Simulation summary

2H-ZnSe, +1.5% uniaxial strain along [11-20]
functional: hybrid DFT (HSE06)
calculated electronic band gap: 2.3 eV
measured: unstrained ZnSe (wurtzite, P63mc): band gap 2.8 eV

MgGeZnSe3 (space group P3m1)
functional: DFT (r2SCAN)
remark: doubtful: the gap is so narrow that the bands may be inverted
electron effective mass m*: 0.24 mₑ

rock-salt ScN, +1.5% biaxial strain in the (110) plane
functional: hybrid DFT (HSE06)
calculated density: 4.229 g/cc
average nearest-neighbor distance ⟨d_NN⟩: 2.255 Å
shortest N–neighbor distance in the first coordination shell: 2.255 Å
d_max from N to its first coordination shell: 2.278 Å
lattice strain perpendicular to the (110) planes: -0.606 %
measured: unstrained ScN (NaCl type, Fm-3m): density 4.34 g/cm³ (298 K)

TiW₂O₈ (space group P-3m1, No. 164)
functional: r2SCAN+D3(BJ)
average volume per atom: 15 A^3/atom

ScSb (space group P6₃/mmc, No. 194)
functional: PET-OMat-S (machine-learned potential)
C44: 56.03 GPa
Poisson's ratio ν_H in the Hill approximation: 0.274
longitudinal acoustic velocity (polycrystalline average): 4.546 km s⁻¹
transverse elastic wave velocity in the polycrystal: 2.537 km s⁻¹
θ_D from elastic constants: 283.1 K

wolframite-type ScTaO4 (space group P2/c), -2.4% uniaxial strain along [010]
functional: vdW-DF-C09
directionally averaged hole effective mass (harmonic mean): 2.646 mₑ

LaY₂Co₄Pb₂ (space group C2/m, No. 12)
functional: DFT (r2SCAN)
net magnetic moment μ: 0.5 Bohr magnetons per atom

C₃H₆O (space group P2₁/c, No. 14), at 3 GPa
functional: r2SCAN+D3(BJ)
remark: doubtful
directionally averaged hole effective mass (harmonic mean): 4.355 mₑ

C₄H₁₀O (space group P1, No. 1), at 3 GPa
functional: DD-PBE0
calculated electronic band gap: 10.1 eV

GeC (space group P3m1)
functional: GFN1-xTB (tight binding)
average volume per atom: 12 A^3/atom

Mg₂AsN₃ (space group Cmce, No. 64), on the lattice of Mg2PN3
functional: SCAN+rVV10
calculated lowest direct band-gap energy E_dir: 3.287 eV

alpha-GeSe (space group Pnma, No. 62), -1.5% uniaxial strain along [010]
functional: r2SCAN+rVV10
d_max from Se to its first coordination shell: 2.560 Å
average Poisson strain: 0.839 %

MnTe5F (space group P-1)
functional: hybrid DFT (HSE06)
calculated electronic band gap: 0.0 eV

ordered CuGa₀.₅Al₀.₅O₂ (space group P-3m1, No. 164), +0.8% biaxial strain in the (0001) plane
functional: revTPSS
electron effective mass m*: 0.52 mₑ

ordered TiS₁.₅Se₀.₅ (space group Pm, No. 6)
functional: rev-vdW-DF2
density of states within about 0.2 eV of the Fermi energy: 0.218 states/eV per atom

ordered Ta₀.₃₇₅Nb₀.₆₂₅N (space group P3m1, No. 156)
functional: DFT (r2SCAN)
cell length a: 2.948 Å
unit-cell parameter c: 23.05 Å
calculated density: 10.71 g/cc
average nearest-neighbor distance ⟨d_NN⟩: 2.227 Å